amorphous InGaZnO4, O atom (bonded to 3 In and 1 Ga; 3.44 Å from the defect) at an O vacancy holding one H (charge +1; as H on metal; the missing O was bonded to 1 In, 1 Ga and 1 Zn; nearest metals Zn at 2.0 Å, Ga at 2.0 Å, In at 2.5 Å, Ga at 2.7 Å and Ga at 3.1 Å); LAK on r2SCAN geometries (remark: such values missed their lab check; a learned potential made the glass; the sign means little, as η is near 1); ¹⁷O QCC (C_Q): -2.17 MHz
NH₂/NH-terminated amorphous Si₃N₄ (4.3 NH₂/nm², 4.3 NH/nm²), reaction N-H* + HfCl4 → N-HfCl3* + HCl at a full inhibitor layer of trichloro(propyl)silane (bound by Si(nPr)Cl3 + H* → SiC3H7Cl2* + HCl; 2.6 per nm²), less one molecule per cell,, 1.16 nm² slab cell, gas phase at 10 Pa; transition-state theory on rev-vdW-DF2//r2SCAN+rVV10 (remark: not checked against measurements; an unconfirmed saddle; its edge-sharing tetrahedra may be unusually reactive; one patch of a glass that a learned potential made; the slab has a lower form; with estimated vibrations); log10 of net reaction events per site per second at 150 °C, disregarding competing reactions: -15.5; log10 of net reaction events per site per second at 250 °C, disregarding competing reactions: -12.9; log10 of net reaction events per site per second at 350 °C, disregarding competing reactions: -11.1
titanium (Ti) (P6₃/mmc), oxygen hopping between interstitial positions; RPBE on rescaled r2SCAN geometries (remark: the same calculation in r2SCAN missed its lab check on diffusivities); Em (3D diffusion, without ZPE): 1.93 eV; migration energy Em for three-dimensional diffusion including r2SCAN ZPE: 1.91 eV
bare (101)-oriented anatase TiO₂ substrate, ordered monolayer of the thiol C4H10S (R-SH → RS* + H*, R = butyl, H* on a surface anion), coverage 3.45 molecules nm⁻², 2 per surface cell; rev-vdW-DF2 (remark: this kind of calculation missed its lab check; protons moved, so the layer isn't quite the equation's product); adlayer thickness from the outermost atom of the uncoated surface to that of the adsorbates, disregarding hydrogen: 4.6 Å
the gas-phase reaction Ti(NMe2)3(OtBu) → Ti(NMe2)3 + OtBu; ωB97M(2)//PBE0-D3(BJ) (remark: not checked against measurements); bond dissociation enthalpy, ΔH_298: 461.8 kJ mol⁻¹
(100)-oriented Si₀.₅Ge₀.₅ in the 2×1 dimer reconstruction with one chemisorbed H at every dimer atom, surface Ge atom (bonded to H and 2 Ge, and to Br of the adsorbate; level with the adsorbate-free surface's top heavy atom) beside reacted Br2 (split into Br (on Ge) and Br (on Si)), adsorbed at an areal density of 0.82/nm²; PBEsol ΔSCF on r2SCAN+rVV10 geometries (remark: its lab check passed, but had no case like this; one random arrangement of the alloy; a 3p hole stands in for the 3d one; other products may be lower); Ge 3d5/2 core-level binding energy (CLBE, from the surface's pre-adsorption vacuum level, aligned to one measured peak): 34.35 eV; Ge 3d5/2 binding energy shift relative to the substrate peak: 0.66 eV
single-atom Al on a suspended graphene sheet with a 4O-substituted divacancy rim; rev-vdW-DF2 on r2SCAN+rVV10 geometries (remark: the same calculation in r2SCAN+rVV10 missed its lab check); binding energy at the most stable site, relative to the free atom (positive = bound): 1.62 eV; transition-state energy for penetration relative to the free atom: -0.32 eV; ΔE_min (ref. adatom on pristine sheet): -0.47 eV; transition-state energy for passing through the sheet, relative to an adatom on the pristine sheet: 0.82 eV
GaN(0001) surface with spectator H adatoms away from the reaction site, reaction GaH(g) + NH2* → NH(GaH2)* (insertion in a surface bond) at a surface Ga atom, 0.75 ML H coverage, H on an adjacent Ga, 1.05 nm² surface cell; ωB97M-V//r2SCAN+rVV10 (remark: not checked against measurements; the surface rearranged as it relaxed); Ea from the adsorbed state: 2.95 eV; transition-state energy relative to the separated reactants: 0.11 eV; reverse activation barrier Ea(rev): 2.01 eV
hexagonal wurtzite GaN having Mg on 18.8% of its cation sites and compensating vacancies on 6.25% of its N sites, unstressed single-domain crystal, disorder represented by a single Ga₃₉Mg₉N₄₅ quasirandom cell; r2SCAN (remark: not checked against measurements); 33 component of the piezoelectric stress tensor e: 0.89 C/m2; 31 component of the piezoelectric stress tensor e: -0.39 C/m2; 15 component of the piezoelectric stress tensor e: -0.29 C/m2; e31,f piezoelectric coefficient of a substrate-clamped film: -0.64 C/m2
decomposition of adsorbed RhCl(PF₃) to adsorbed RhCl and adsorbed PF₃ on Rh(111) with 4.0 preadsorbed I atoms per nm², simulation cell of 1.01 nm² in the surface plane; harmonic transition-state theory on RPBE//rev-vdW-DF2 (remark: the barrier may be too high, as the path starts above the reactants' lowest state); lg(k_fwd/s⁻¹) at 200 °C: -3.7; lg(k_fwd/s⁻¹) at 300 °C: -1.0; lg(k_fwd/s⁻¹) at 400 °C: 1.0; log10 of the reverse rate constant in s⁻¹ at 300 °C, per site at unit coverages: -0.1
phosphosilicate glass with one P to eight Si (modelled as Si32P4O74), one HF molecule; transition-state theory on r2SCAN+rVV10 (remark: not checked against measurements; the glass is a bond-switching model; uncertain by an order of magnitude or more; a real film may be far more permeable; in some cells a lower path may be missing); log₁₀[P/(mol m⁻¹ s⁻¹ Pa⁻¹)] for the dilute gas at 200 °C, 5-cell median: -14.2; log₁₀[P/(mol m⁻¹ s⁻¹ Pa⁻¹)] for the dilute gas at 400 °C, 5-cell median: -14.3; log₁₀[P/(mol m⁻¹ s⁻¹ Pa⁻¹)] for the dilute gas at 900 °C, 5-cell median: -14.4
gaseous CFI3⁺, doublet, rearranged, cation of: fluorotriiodomethane; ωB97X-D3(BJ); lowest Hirshfeld spin population on a single I atom: 0.00; maximum Hirshfeld spin population ρs(I): 0.49
gaseous CuCp(NH3), name: ammine(cyclopentadienyl)copper; ωB97M-V//ωB97X-D3(BJ) (remark: more diffuse functions might bind the anion more); Cu 4s component of the MO hosting the attached electron after geometry relaxation of the anion: 19 %; H 1s component of the MO hosting the attached electron after geometry relaxation of the anion: 10 %; N 2s component of the MO hosting the attached electron after geometry relaxation of the anion: 7 %; added-electron orbital character not attributable to occupied free-atom shells (geometry-optimized anion): 62 %; r_rms (added-electron orbital, anion at its optimized geometry): 4.1 Å
gaseous Nb(SiMe3)F4; PBE0-D3(BJ); coordination bond length Nb-Si, central atom to ligand: 2.654 Å; shortest Nb-F bond length (center to ligand): 1.845 Å; longest Nb–F coordination distance at the Nb center: 1.870 Å; intrinsic atomic orbital charge on the central Nb: 1.79 e; q_Bader(Nb), central atom: 2.44 e
polar Pca2₁ ZrO₂ with cation-site fractions of 12.5% Y and 6.25% Mo, cell relaxed to zero stress, single Zr₂₆Y₄Mo₂O₆₄ SQS, all units switched together through Pbcm, oxygen penetrating the cation planes; r2SCAN+rVV10; anion switching displacement relative to the cations (mean): 0.754 Å; effective anion charge averaged over the switching path: -2.03 e
reaction Mo((CH3)3CN)2Cl* → Mo((CH3)3CN)Cl* + (CH3)3CN* on Mo(110); optB88-vdW//rev-vdW-DF2 (remark: this method puts whole depositions too far uphill); energy of reaction with all species adsorbed separately: -1.08 eV
the gas-phase ion-pair formation e⁻ + GaHMe2 → GaHMe⁺ + CH3⁻ + e⁻; B2GP-PLYP-D3(BJ)//ωB97X-D3(BJ) (remark: not checked against measurements); thermodynamic threshold (T = 0 K): 9.61 eV
Al/Co-terminated CoAl(110) with one Co atom 4.1 Å below the surface replaced by Ga; rev-vdW-DF2; h_Ga above the clean-surface top atomic plane: -4.06 Å; shift of Ga from its lattice site: 0.08 Å; closest gallium–aluminum contact distance: 2.54 Å; closest gallium–cobalt contact distance: 2.76 Å; partial charge on Ga from Bader analysis: -1.00 e; greatest distance moved by a host atom: 0.17 Å
reaction Co(iPr-amd)2* → Co(CH3CH(CH3)NC(CH2)NCH(CH3)CH3)(iPr-amd)* + H* on Si-terminated CoSi2(111) precovered with 5.4 Cl per nm², 1.49 nm² cell, iPr-amd: N,N'-diisopropylacetamidinate; optB88-vdW//rev-vdW-DF2 (remark: the same calculation in rev-vdW-DF2 missed its lab check on clean surfaces' barriers; includes a transfer of charge that depends on the cell, and is probably overstated); activation energy from the adsorbed reactant: 1.55 eV
single S-for-Nb substitution 4.1 Å under the terminating Si plane of NbSi₂(101̄2), S does not stay on-site when relaxed; BEEF-vdW on rescaled rev-vdW-DF2 geometries (remark: the same calculation in rev-vdW-DF2 missed its lab check on pure metals); E_sub (S from H₂S(g) − H₂(g), Nb to Nb(s)): 4.25 eV
glassy Hf₂Si₂O₅N₂, reaction Si-N + H2O → Si-OH + H-N of one molecule with one Si-N bond, attack on Si bonded to 3 O and 1 N, at one 1.69 Å bond chosen for a low-energy TS, the leaving N linked to 1 Si and 3 Hf with angles of 95°, 97° and 138° to that bond; PBE0-D3(BJ) on r2SCAN+rVV10 geometries (remark: a learned potential made the glass); theoretical Γ-point band gap of the cell before the molecule is introduced: 4.96 eV; theoretical reactant-state energy gap of the cell at the Gamma point (molecule alongside): 4.98 eV
an antiparallel bilayer of PtSe2 sliding from AbC AcB to AbC BaC stacking, at +4% biaxial strain, sites lettered from the bottom, anions in capitals; optB86b-vdW (remark: not checked against measurements); unit-cell parameter frozen at the single-layer value for the imposed strain: 3.858 Å; change in the electrostatic potential step (top vacuum minus bottom vacuum): -157.4 mV; switchable P_2D (half the absolute change in vertical dipole per area): 0.697 pC/m; single-layer 2D elastic constant C11: 63.9 N/m; single-layer 2D elastic constant C12: 11.0 N/m
amorphous In-Zn oxide (In:Zn = 5:1), In atom (bonded to 5 O at 2.03 to 2.43 Å), defect-free, quenched sample 1; r2SCAN with semicore states (remark: such values missed their lab check, which had only other elements; a learned potential made the glass); C_Q(¹¹⁵In): 253 MHz
surface reaction CF₃C(O)₂CHC(CF₃)O_ads → CHC(CF₃)O_ads + CF₃C(O)O_ads over Ir(111); r2SCAN+rVV10//rev-vdW-DF2 (remark: not checked against measurements); energy of reaction with all species adsorbed separately: -0.89 eV